DFT results

| compound | symmetry | system | functional | remark | result | experiment |
|---|---|---|---|---|---|---|
| Ru3Ti | Immm, no. 71 | - | PET-MAD-S 1.6 (machine-learned potential) | - | Voigt–Reuss–Hill shear modulus 98.00 GPa; Young's modulus E in the Hill approximation 258.0 GPa; polycrystalline Poisson's ratio ν (Hill average) 0.316; longitudinal wave velocity of the polycrystalline aggregate 5.936 km s⁻¹; polycrystalline shear wave velocity 3.077 km s⁻¹; Debye temperature derived from elastic moduli 424.6 K | - |
| cubic perovskite CsCaCl3 | - | - | DFT (PBE) | - | Voigt–Reuss–Hill shear modulus 13.46 GPa; Young's modulus E in the Hill approximation 34.06 GPa; elastic stiffness constant C11 51.27 GPa; elastic stiffness constant C12 10.62 GPa; elastic stiffness constant C44 10.16 GPa | - |
| CoPd2NiGe4 | Pm | - | MACE-MPA-0 (machine-learned potential) | - | Voigt–Reuss–Hill shear modulus 47.53 GPa; Young's modulus E in the Hill approximation 126.6 GPa | - |
| InAl2P3 | P3m1 | - | DFT (PBEsol) | - | Voigt–Reuss–Hill shear modulus 40.38 GPa; Young's modulus E in the Hill approximation 103.6 GPa; elastic stiffness constant C11 140.8 GPa; elastic stiffness constant C12 52.27 GPa; elastic stiffness constant C13 43.93 GPa | - |
| WMoS2Te2 | P-6m2, no. 187 | - | DFT-LDA | doubtful | Voigt–Reuss–Hill shear modulus 27.40 GPa; Young's modulus E in the Hill approximation 70.61 GPa; elastic stiffness constant C11 144.3 GPa; elastic stiffness constant C12 97.96 GPa; elastic stiffness constant C13 13.82 GPa; elastic stiffness constant C33 57.46 GPa | - |
| Ce2CoO4 | I4/mmm, no. 139 | - | MACE-MPA-0 (machine-learned potential) | - | Voigt–Reuss–Hill shear modulus 47.21 GPa; Young's modulus E in the Hill approximation 127.0 GPa; elastic stiffness constant C11 215.3 GPa; elastic stiffness constant C12 51.62 GPa; elastic stiffness constant C13 111.0 GPa; elastic stiffness constant C33 296.0 GPa | - |
| Zn4SeSTe2 | P2/m, no. 10 | - | MACE-MPA-0 (machine-learned potential) | - | Voigt–Reuss–Hill shear modulus 26.91 GPa; Young's modulus E in the Hill approximation 70.40 GPa; polycrystalline Poisson's ratio ν (Hill average) 0.308; longitudinal wave velocity of the polycrystalline aggregate 3.935 km s⁻¹; polycrystalline shear wave velocity 2.072 km s⁻¹; Debye temperature derived from elastic moduli 250.8 K | - |
| Zn6S3SeTe2 | P3m1, no. 156 | - | PET-OMAD-S (machine-learned potential) | - | Voigt–Reuss–Hill shear modulus 27.22 GPa; Young's modulus E in the Hill approximation 71.13 GPa; elastic stiffness constant C11 99.73 GPa; elastic stiffness constant C12 45.32 GPa; elastic stiffness constant C13 34.31 GPa; elastic stiffness constant C33 125.1 GPa | - |
| WSe2 | R3m, no. 160 | in the WS2 lattice | rev-vdW-DF2 | - | Voigt–Reuss–Hill shear modulus 71.41 GPa; Young's modulus E in the Hill approximation 177.8 GPa; elastic stiffness constant C11 287.0 GPa; elastic stiffness constant C12 67.56 GPa; elastic stiffness constant C13 58.18 GPa | WSe2 (P63/mmc): Young's modulus = 258.6 GPa (monolayer) |
| ordered NiGa0.25Al0.75 | P4/mmm, no. 123 | - | PET-OMat-S (machine-learned potential) | - | Voigt–Reuss–Hill shear modulus 65.89 GPa; Young's modulus E in the Hill approximation 173.4 GPa; elastic stiffness constant C11 196.7 GPa; elastic stiffness constant C12 136.4 GPa; elastic stiffness constant C13 137.3 GPa; elastic stiffness constant C33 196.5 GPa | - |
| CuPt-ordered GaP0.5As0.5 | R3m, no. 160 | - | GFN1-xTB (tight binding) | - | Voigt–Reuss–Hill shear modulus 34.09 GPa; Young's modulus E in the Hill approximation 86.64 GPa; elastic stiffness constant C11 114.6 GPa; elastic stiffness constant C12 41.71 GPa; elastic stiffness constant C13 33.46 GPa; elastic stiffness constant C33 120.5 GPa | - |
| As2Te3 | C2/m, no. 12 | - | r²SCAN+D4 | - | Voigt–Reuss–Hill shear modulus 17.76 GPa; Young's modulus E in the Hill approximation 43.01 GPa; polycrystalline Poisson's ratio ν (Hill average) 0.211 | - |